Relaxed structures from a DFT study of the As vacancy at the As core of the Lomer edge dislocation in GaAs (F-43m)

They can include metastable forms and reference structures, such as a clean host or a free molecule. Learned potentials proposed many of the starting structures, and made any amorphous part.

The defect in the dipole's cell (As279Ga280, charge +1), relaxed in r2SCAN:
559
Lattice="19.9079 -20.1493 -2.0116 19.9108 20.1493 1.9971 0 0 16.0337" pbc="T T T"
Ga 19.721 -17.992 -0.007
As 21.907 -16.581 -0.008
As 17.75 -16.517 -0.007
Ga 20.431 -12.258 -0.008
Ga 24.42 -12.293 -0.01
Ga 16.529 -12.088 -0.006
Ga 12.651 -11.926 -0.005
As 26.501 -10.895 -0.01
As 22.442 -10.818 -0.009
As 10.615 -10.665 -0.004
As 18.536 -10.743 -0.007
As 14.641 -10.628 -0.006
Ga 8.632 -6.668 -0.003
Ga 12.598 -6.656 -0.005
Ga 16.499 -6.544 -0.006
Ga 20.37 -6.466 -0.008
Ga 24.378 -6.47 -0.01
Ga 28.467 -6.389 -0.011
Ga 32.577 -6.392 -0.013
As 10.612 -5.352 -0.004
As 6.725 -5.22 -0.003
As 14.504 -5.21 -0.005
As 18.36 -5.026 -0.007
As 22.323 -5.024 -0.008
As 26.36 -4.979 -0.01
As 34.687 -4.987 -0.012
As 30.523 -4.867 -0.011
Ga 9.393 -1.229 -0.002
Ga 11.83 -1.228 -0.004
Ga 5.538 -0.818 0.001
Ga 15.684 -0.813 -0.006
Ga 1.517 -0.734 0.009
Ga 19.706 -0.735 -0.006
Ga 23.753 -0.695 -0.007
Ga 37.3 -0.688 0.008
Ga 27.859 -0.614 -0.004
Ga 33.215 -0.643 -0.039
As 19.512 -19.406 2.001
Ga 22.227 -15.157 1.984
Ga 18.266 -15.135 1.975
As 20.296 -13.689 1.989
As 24.319 -13.75 1.991
As 16.511 -13.484 1.994
Ga 22.451 -9.369 1.994
Ga 26.495 -9.403 1.993
Ga 10.618 -9.318 1.999
Ga 14.628 -9.296 2.01
Ga 18.53 -9.344 1.997
As 8.606 -8.012 2.001
As 12.62 -7.997 2.001
As 16.583 -7.913 2
As 20.473 -7.893 1.996
As 24.461 -7.934 1.994
As 28.507 -7.887 1.993
Ga 10.613 -4.02 2.001
Ga 6.842 -3.857 2.001
Ga 14.386 -3.849 2
Ga 18.165 -3.613 1.997
Ga 22.138 -3.59 1.995
Ga 26.23 -3.521 1.994
Ga 34.81 -3.531 1.992
Ga 30.533 -3.371 1.993
As 8.787 -2.505 2
As 12.436 -2.504 2.001
As 5.112 -2.213 2.003
As 16.114 -2.205 1.997
As 20.058 -2.142 1.997
As 24.072 -2.117 1.995
As 36.973 -2.127 1.991
As 28.24 -2.029 1.994
As 32.818 -2.026 1.992
Ga 8.143 1.911 2.001
Ga 13.055 1.913 1.998
Ga 3.959 2.099 2.003
Ga 17.203 2.102 1.996
Ga 21.242 2.15 1.995
Ga 25.225 2.215 1.995
Ga 35.333 2.317 1.991
Ga 28.975 2.712 1.993
Ga 32.757 2.736 1.993
As 10.601 3.102 2
As 6.179 3.46 2.002
As 15.005 3.465 1.998
As 19.131 3.581 1.997
As 23.136 3.632 1.996
As 26.903 3.926 1.994
As 30.83 4.217 1.994
Ga 8.592 7.708 2
Ga 12.633 7.71 1.999
Ga 16.716 7.859 1.998
Ga 20.712 7.894 1.997
Ga 24.606 8.004 1.995
Ga 28.518 8.164 1.994
As 10.611 9.231 2
As 14.632 9.256 1.999
As 18.696 9.33 1.998
As 22.619 9.393 1.996
As 26.514 9.467 1.995
Ga 24.645 13.587 1.995
Ga 16.762 13.672 1.999
Ga 20.772 13.672 1.997
As 18.817 15.119 1.998
As 22.783 15.112 1.997
Ga 14.478 -14.648 2.301
Ga 19.941 -18.01 4.005
As 22.029 -16.57 3.998
As 18.062 -16.518 4.001
Ga 20.43 -12.261 3.996
Ga 24.42 -12.294 3.995
Ga 16.547 -12.107 4.034
Ga 12.638 -11.955 4.028
As 26.501 -10.896 3.995
As 22.442 -10.821 3.995
As 10.615 -10.669 4
As 14.639 -10.657 4.006
As 18.54 -10.741 4.001
Ga 8.632 -6.668 4.005
Ga 12.596 -6.656 4.006
Ga 16.5 -6.545 4.005
Ga 20.37 -6.466 4
Ga 24.379 -6.471 3.997
Ga 28.467 -6.39 3.996
Ga 32.577 -6.392 3.997
As 10.611 -5.352 4.005
As 6.725 -5.22 4.005
As 14.504 -5.212 4.003
As 18.36 -5.026 4.001
As 22.323 -5.024 3.999
As 26.36 -4.98 3.997
As 34.687 -4.987 3.995
As 30.523 -4.867 3.996
Ga 9.393 -1.228 4.003
Ga 11.83 -1.228 4.005
Ga 5.538 -0.818 4.004
Ga 15.684 -0.812 4.001
Ga 1.516 -0.735 3.999
Ga 19.706 -0.735 4
Ga 23.752 -0.695 3.997
Ga 37.298 -0.688 3.973
Ga 27.858 -0.613 3.992
Ga 33.212 -0.644 4.023
As 7.734 0.53 4.007
As 13.484 0.533 4.002
As 3.651 0.692 4.01
As 17.567 0.698 4.001
As 21.609 0.746 4
As 25.659 0.814 4.001
As 35.376 0.806 3.992
As 29.36 1.342 3.985
As 31.845 1.37 3.954
Ga 10.61 4.627 4.001
Ga 6.381 4.902 4.001
Ga 14.836 4.907 4.001
Ga 18.899 5.004 3.999
Ga 22.871 5.047 3.997
Ga 26.698 5.294 3.992
Ga 30.535 5.526 3.975
As 8.567 6.202 4.002
As 12.65 6.205 4.003
As 16.804 6.406 4.001
As 20.831 6.47 3.999
As 24.686 6.624 3.995
As 28.545 6.814 3.985
As 32.503 6.861 3.98
Ga 10.614 10.735 4.004
Ga 14.641 10.745 4.003
Ga 18.691 10.776 4.002
Ga 22.615 10.788 3.999
Ga 26.519 10.815 3.998
As 16.678 12.211 4.002
As 20.672 12.247 4.001
As 24.567 12.216 3.999
As 12.627 12.262 4.003
Ga 19.001 16.549 4.002
Ga 22.974 16.525 4.001
As 21.08 17.999 4.001
As 19.546 -19.409 6.007
Ga 18.295 -15.1 6.006
Ga 22.255 -15.148 6.003
As 20.325 -13.676 6.005
As 24.339 -13.743 6.002
As 16.483 -13.515 6.012
Ga 22.451 -9.371 6.001
Ga 26.495 -9.404 6
Ga 10.619 -9.324 6.01
Ga 14.626 -9.31 6.015
Ga 18.532 -9.346 6.01
As 8.607 -8.016 6.006
As 12.621 -8.004 6.008
As 16.581 -7.92 6.007
As 20.474 -7.893 6.003
As 24.461 -7.935 6
As 28.508 -7.888 6
Ga 10.611 -4.019 6.009
Ga 6.842 -3.857 6.008
Ga 14.386 -3.849 6.007
Ga 18.164 -3.612 6.005
Ga 22.136 -3.591 6.002
Ga 26.225 -3.521 5.999
Ga 34.821 -3.535 6.001
Ga 30.513 -3.38 6.005
As 8.787 -2.503 6.008
As 12.436 -2.505 6.008
As 5.112 -2.211 6.01
As 16.113 -2.205 6.005
As 20.056 -2.141 6.004
As 24.068 -2.116 6.002
As 36.968 -2.11 5.987
As 28.231 -2.024 5.999
As 32.809 -2.05 6.01
Ga 8.175 1.911 6.01
Ga 13.052 1.913 6.006
Ga 4.043 2.095 6.013
Ga 17.188 2.101 6.004
Ga 21.205 2.146 6.004
Ga 25.145 2.201 6.003
Ga 35.943 2.165 5.992
Ga 32.247 2.644 5.996
Ga 28.815 2.671 5.986
As 10.612 3.104 6.007
As 6.227 3.464 6.009
As 14.998 3.467 6.006
As 19.11 3.583 6.005
As 23.085 3.634 6.004
As 26.791 3.925 5.997
As 34.284 3.886 6.043
As 30.547 4.273 6.006
Ga 8.593 7.708 6.006
Ga 12.633 7.709 6.006
Ga 16.716 7.859 6.005
Ga 20.713 7.894 6.003
Ga 24.607 8.002 6
Ga 28.525 8.153 5.994
As 10.612 9.231 6.007
As 14.632 9.255 6.006
As 18.696 9.33 6.005
As 22.62 9.392 6.002
As 26.519 9.46 5.996
Ga 24.644 13.587 6.003
Ga 16.762 13.672 6.006
Ga 20.772 13.672 6.006
As 18.817 15.119 6.006
As 22.783 15.111 6.004
Ga 19.951 -18.009 8.009
As 22.039 -16.569 8.008
As 18.073 -16.516 8.009
Ga 24.428 -12.29 8.007
Ga 20.44 -12.249 8.009
Ga 16.549 -12.124 8.011
Ga 12.633 -11.965 8.012
As 26.506 -10.893 8.006
As 22.451 -10.814 8.008
As 10.615 -10.67 8.012
As 14.639 -10.668 8.011
As 18.536 -10.746 8.01
Ga 8.633 -6.673 8.013
Ga 12.595 -6.658 8.011
Ga 16.499 -6.547 8.01
Ga 20.369 -6.467 8.008
Ga 24.377 -6.473 8.006
Ga 28.463 -6.394 8.007
Ga 32.578 -6.394 8.005
As 10.61 -5.353 8.012
As 6.727 -5.222 8.012
As 14.503 -5.213 8.01
As 18.359 -5.027 8.008
As 22.322 -5.024 8.007
As 26.358 -4.98 8.004
As 34.69 -4.989 8.004
As 30.52 -4.872 8.007
Ga 9.396 -1.23 8.012
Ga 11.831 -1.23 8.012
Ga 5.549 -0.821 8.014
Ga 15.68 -0.813 8.009
Ga 1.536 -0.746 8.015
Ga 19.697 -0.737 8.009
Ga 23.733 -0.699 8.007
Ga 37.319 -0.71 8.001
Ga 27.821 -0.628 8.006
Ga 33.223 -0.643 8.005
As 7.744 0.532 8.014
As 13.482 0.533 8.011
As 3.67 0.693 8.017
As 17.56 0.699 8.009
As 21.594 0.746 8.008
As 25.63 0.814 8.009
As 35.422 0.808 8.007
As 29.282 1.341 8.004
As 31.768 1.327 8.01
Ga 10.615 4.628 8.012
Ga 6.397 4.905 8.013
Ga 14.835 4.908 8.01
Ga 18.892 5.006 8.009
Ga 22.859 5.05 8.008
Ga 26.686 5.298 8.002
Ga 34.379 5.322 8.033
Ga 30.526 5.573 8.009
As 8.576 6.206 8.012
As 12.652 6.206 8.011
As 16.801 6.408 8.01
As 20.822 6.474 8.009
As 24.674 6.627 8.006
As 28.521 6.834 8.007
As 32.535 6.838 8.009
Ga 10.614 10.734 8.012
Ga 14.643 10.744 8.011
Ga 18.691 10.775 8.009
Ga 22.616 10.786 8.007
Ga 26.52 10.809 8.002
As 16.679 12.211 8.01
As 20.673 12.246 8.009
As 24.569 12.212 8.004
As 12.628 12.26 8.012
Ga 22.973 16.529 8.006
Ga 18.997 16.56 8.004
As 21.079 18.007 8.003
As 19.546 -19.41 10.012
Ga 18.295 -15.1 10.013
Ga 22.255 -15.148 10.014
As 20.325 -13.676 10.012
As 24.339 -13.743 10.012
As 16.483 -13.515 10.01
Ga 22.451 -9.37 10.014
Ga 26.494 -9.405 10.012
Ga 10.618 -9.323 10.014
Ga 14.626 -9.309 10.006
Ga 18.532 -9.345 10.01
As 8.607 -8.014 10.02
As 12.621 -8.003 10.015
As 16.581 -7.919 10.014
As 20.474 -7.892 10.014
As 24.461 -7.934 10.013
As 28.506 -7.89 10.011
Ga 10.612 -4.02 10.016
Ga 6.845 -3.86 10.017
Ga 14.386 -3.851 10.014
Ga 18.163 -3.613 10.012
Ga 22.132 -3.593 10.012
Ga 26.22 -3.527 10.01
Ga 34.828 -3.537 10.009
Ga 30.516 -3.379 10.01
As 8.788 -2.505 10.016
As 12.437 -2.506 10.016
As 5.117 -2.214 10.018
As 16.112 -2.205 10.013
As 20.054 -2.142 10.013
As 24.063 -2.118 10.012
As 36.986 -2.126 10.007
As 28.224 -2.03 10.01
As 32.824 -2.041 10.009
Ga 8.181 1.91 10.018
Ga 13.052 1.912 10.015
Ga 4.052 2.095 10.02
Ga 17.184 2.101 10.013
Ga 21.197 2.146 10.013
Ga 25.133 2.202 10.012
Ga 35.934 2.193 10.008
Ga 28.792 2.677 10.01
Ga 32.256 2.667 10.01
As 10.614 3.104 10.017
As 6.235 3.465 10.018
As 14.996 3.467 10.015
As 19.104 3.584 10.014
As 23.075 3.636 10.013
As 26.773 3.932 10.011
As 34.284 3.914 10.008
As 30.531 4.271 10.01
Ga 8.597 7.709 10.017
Ga 12.634 7.71 10.016
Ga 16.715 7.86 10.015
Ga 20.709 7.896 10.014
Ga 24.602 8.003 10.012
Ga 28.512 8.171 10.011
As 10.614 9.232 10.017
As 14.632 9.256 10.016
As 18.694 9.332 10.015
As 22.616 9.394 10.013
As 26.506 9.471 10.012
Ga 24.646 13.584 10.01
Ga 16.765 13.671 10.015
Ga 20.772 13.674 10.011
As 18.818 15.124 10.009
As 22.785 15.112 10.01
Ga 19.941 -18.01 12.014
As 22.03 -16.57 12.018
As 18.062 -16.518 12.018
Ga 20.43 -12.261 12.021
Ga 24.42 -12.294 12.02
Ga 16.547 -12.106 11.987
Ga 12.637 -11.954 11.995
As 26.501 -10.896 12.017
As 22.442 -10.82 12.02
As 10.615 -10.667 12.025
As 14.639 -10.656 12.015
As 18.54 -10.74 12.018
Ga 8.632 -6.667 12.023
Ga 12.596 -6.656 12.017
Ga 16.5 -6.545 12.015
Ga 20.369 -6.466 12.017
Ga 24.378 -6.471 12.017
Ga 28.464 -6.392 12.014
Ga 32.578 -6.394 12.013
As 10.61 -5.351 12.021
As 6.725 -5.218 12.023
As 14.503 -5.212 12.019
As 18.36 -5.025 12.017
As 22.322 -5.023 12.018
As 26.359 -4.979 12.017
As 34.69 -4.989 12.013
As 30.52 -4.871 12.012
Ga 9.396 -1.232 12.021
Ga 11.831 -1.231 12.021
Ga 5.55 -0.822 12.023
Ga 15.68 -0.814 12.018
Ga 1.536 -0.746 12.025
Ga 19.696 -0.737 12.017
Ga 23.733 -0.699 12.016
Ga 37.319 -0.71 12.013
Ga 27.821 -0.628 12.015
Ga 33.224 -0.643 12.012
As 7.744 0.531 12.022
As 13.482 0.533 12.019
As 3.67 0.692 12.024
As 17.56 0.698 12.017
As 21.594 0.746 12.016
As 25.63 0.814 12.016
As 35.423 0.808 12.009
As 29.281 1.342 12.017
As 31.767 1.326 12.009
Ga 10.615 4.628 12.022
Ga 6.397 4.905 12.024
Ga 14.835 4.908 12.02
Ga 18.892 5.006 12.019
Ga 22.859 5.05 12.018
Ga 26.686 5.298 12.02
Ga 34.379 5.321 11.983
Ga 30.526 5.573 12.012
As 8.576 6.206 12.022
As 12.652 6.206 12.021
As 16.801 6.407 12.02
As 20.822 6.473 12.018
As 24.674 6.627 12.018
As 28.521 6.834 12.015
As 32.535 6.837 12.009
Ga 10.613 10.734 12.022
Ga 14.643 10.745 12.02
Ga 18.692 10.777 12.02
Ga 22.614 10.79 12.018
Ga 26.519 10.812 12.021
As 16.68 12.212 12.02
As 24.568 12.216 12.018
As 12.628 12.26 12.021
As 20.671 12.252 12.019
Ga 19.01 16.547 12.019
Ga 22.98 16.522 12.017
As 21.089 17.998 12.017
Ga 14.479 -14.643 13.717
As 19.512 -19.406 14.018
Ga 22.227 -15.157 14.033
Ga 18.266 -15.136 14.043
As 20.296 -13.689 14.028
As 24.319 -13.75 14.023
As 16.514 -13.483 14.028
Ga 22.45 -9.369 14.021
Ga 26.495 -9.403 14.02
Ga 10.618 -9.317 14.025
Ga 14.628 -9.296 14.011
Ga 18.53 -9.344 14.023
As 8.606 -8.011 14.026
As 12.62 -7.997 14.022
As 16.583 -7.913 14.021
As 20.473 -7.892 14.022
As 24.461 -7.934 14.02
As 28.507 -7.887 14.019
Ga 10.612 -4.019 14.026
Ga 6.842 -3.856 14.028
Ga 14.386 -3.849 14.023
Ga 18.164 -3.612 14.022
Ga 22.136 -3.59 14.022
Ga 26.226 -3.52 14.022
Ga 34.821 -3.535 14.017
Ga 30.514 -3.379 14.014
As 8.787 -2.504 14.026
As 12.436 -2.505 14.026
As 5.112 -2.21 14.029
As 16.113 -2.205 14.022
As 20.056 -2.141 14.022
As 24.068 -2.116 14.022
As 36.968 -2.109 14.028
As 28.232 -2.024 14.022
As 32.81 -2.049 14.008
Ga 8.176 1.91 14.027
Ga 13.053 1.912 14.024
Ga 4.043 2.095 14.027
Ga 17.188 2.101 14.022
Ga 21.205 2.146 14.022
Ga 25.146 2.201 14.022
Ga 35.943 2.165 14.023
Ga 32.247 2.642 14.024
Ga 28.814 2.671 14.035
As 10.612 3.103 14.026
As 6.228 3.464 14.028
As 14.998 3.466 14.024
As 19.11 3.583 14.023
As 23.085 3.634 14.022
As 26.791 3.925 14.025
As 34.283 3.885 13.975
As 30.547 4.273 14.016
Ga 8.592 7.707 14.028
Ga 12.633 7.709 14.026
Ga 16.717 7.859 14.024
Ga 20.713 7.895 14.023
Ga 24.607 8.003 14.023
Ga 28.525 8.154 14.027
As 10.612 9.23 14.026
As 14.633 9.255 14.025
As 18.696 9.33 14.024
As 22.62 9.393 14.022
As 26.519 9.461 14.026
Ga 24.643 13.589 14.022
Ga 16.765 13.671 14.024
Ga 20.771 13.675 14.025
As 18.817 15.125 14.028
As 22.783 15.115 14.025
As 7.734 0.53 16.03
As 13.484 0.533 16.028
As 3.651 0.692 16.031
As 17.567 0.698 16.026
As 21.609 0.745 16.024
As 25.661 0.814 16.023
As 35.378 0.806 16.024
As 29.359 1.343 16.035
Ga 10.61 4.627 16.032
Ga 6.381 4.902 16.035
Ga 14.836 4.907 16.029
Ga 18.899 5.005 16.028
Ga 22.871 5.047 16.029
Ga 26.697 5.295 16.031
Ga 30.536 5.526 16.046
As 8.567 6.202 16.032
As 12.65 6.205 16.03
As 16.804 6.406 16.028
As 20.831 6.47 16.027
As 24.686 6.624 16.027
As 28.545 6.815 16.036
As 32.504 6.863 16.037
Ga 10.613 10.735 16.03
Ga 14.643 10.745 16.028
Ga 18.691 10.776 16.028
Ga 22.616 10.788 16.025
Ga 26.519 10.815 16.025
As 16.679 12.211 16.028
As 20.672 12.247 16.027
As 24.568 12.216 16.025
As 12.628 12.26 16.029
Ga 22.973 16.53 16.03
Ga 18.998 16.561 16.034
As 21.079 18.008 16.032
As 31.845 1.368 16.066
